DFT results

When CoCuAl [P3m1] is calculated with GGA-PBEsol, the density of states at the Fermi level is 0.851 states/eV per atom, the mean Fermi velocity is 2.538 10⁵ m/s, the spin polarisation near the Fermi level is -51.80 % and the largest spin moment on one atom is 1.134 μB.